DFT results

Within optB88-vdW on rev-vdW-DF2 geometries, an ordered monolayer of the thiol C12H23F3S (R-SH → RS* + ½ H2, R = 12,12,12-trifluorododecyl) on adsorbate-free Ta(110) surface (grafting density 3.26 molecules/nm², 1 per simulation cell) (remark: not checked against measurements; noisy by about 0.05 eV) is found to have a substrate workfunction (WF) before SAM deposition of 4.98 eV. An ordered monolayer of the carboxylic acid C13H10O2 (R-COOH → RCOO* + ½ H2, R = biphenyl-4-yl) on bare Al(111) (4.15 molecules per nm², 2 per cell) was studied in optB88-vdW on rev-vdW-DF2 geometries (remark: not checked against measurements; noisy by about 0.05 eV), where its substrate workfunction (WF) before SAM deposition equals 4.22 eV. Within rev-vdW-DF2, an ordered monolayer of the carboxylic acid C7HF5O2 (R-COOH → RCOO* + ½ H2, R = pentafluorophenyl) on adsorbate-free Ir(111) surface (grafting density 3.93 molecules/nm², 2 per simulation cell) (remark: not checked against measurements) is found to have a substrate workfunction (WF) before SAM deposition of 5.79 eV. An ordered monolayer of the amine C12H27N (R-NH2 → RNH2*, R = dodecyl) on adsorbate-free Pt(111) surface (grafting density 3.75 molecules/nm², 1 per simulation cell) was studied in optB88-vdW on rev-vdW-DF2 geometries (remark: not checked against measurements; noisy by about 0.05 eV), where its substrate workfunction (WF) before SAM deposition equals 6.00 eV.